First-principles data

Within HSE06, the thallium cadmium zinc telluride Tl8Cd3Zn9Te16 [P1] is found to have a theoretical least direct gap of 1.94 eV. the sodium gadolinium yttrium selenide Na2GdYSe4 [R-3m] was studied in r2SCAN, where its formation energy equals -2.0 eV/atom. the lutetium molybdenum oxide Lu2Mo4O15 [P21/c] was studied in AMSET without the carriers' screening of phonons (r²SCAN's bands fitted to HSE06's, with spin-orbit coupling), where its mobility of electrons at 900 K by AMSET equals 0.0 cm²/(V s), its peak power factor with electrons at 900 K by AMSET equals 0.1 μW/(cm K²), its Seebeck coefficient with 10¹⁹ electrons per cm³ at 900 K by AMSET equals -512 μV/K, its peak figure of merit with electrons at 900 K for an assumed lattice equals 0.01, its mobility of electrons at 900 K by AMSET along the second-best axis equals 0.0 cm²/(V s) and its rate at which polar phonons scatter electrons in the pure crystal at 900 K equals 1424.4 per ps. Ga2(SeO4)3 [R-3] was studied in HSE06, where its formation energy equals -1.0 eV/atom. In the lab, Ga2(SeO4)3 (phase not stated) shows a formation enthalpy of -1908.4 kJ/mol, or -1.1635 eV/atom (single crystal, 298 K, solution calorimetry). Within r²SCAN+U, the cadmium vanadium oxide CdVO3 [Cmcm] is found to have a shear modulus of 23 GPa and a Young's modulus of 64 GPa. Within r2SCAN, AlB3O6 [P63/m] is found to have a static dielectric constant of 4. monoclinic As2Se3 was studied in r²SCAN+rVV10, where its density equals 4.91 g/cm³, its energy above competing phases equals -34 meV/atom and its cohesive energy equals 2.98 eV/atom. Experiment gives As2Se3 (P21/c) a density of 4.85 g/cm³ (monoclinic, single crystal, 293 K). Experiment gives As2Se3 (phase not stated) a cohesive energy of 2.93 eV per atom (heats of formation). Within HSE06, of the electrons alone, at long wavelengths, the sodium palladium carbide Na2PdC4 [C2/m] is found to have a birefringence of 0.577 and a refractive index of 2.004. Within r2SCAN, CoRhP [F-43m] is found to have a volume of 13 Å³/atom. the Ru-Os-Ga-Al compound Ru3OsGa4Al4 [C2] was studied in r2SCAN, where its density equals 8.79 g/cm³, its energy above competing phases equals 9 meV/atom and its cohesive energy equals 4.96 eV/atom. Within r2SCAN, a (10-10)-oriented surface of barium palladium sulfide Ba3Pd2S [P63/mmc] is found to have a surface energy of 0.5 J/m2. Within AMSET (on HSE06's bands), Tl2HgS4 [I-4] (wavelength: 940, thickness: 800, diameter: 10, bias: 2.8, gap: HSE06, bands: hse06, shift: -0.25) (remark: with an input set by hand) is found to have a mobility of electrons in the photodiode of 234.7 cm²/(V s) and a mobility of holes in the photodiode of 20.8 cm²/(V s).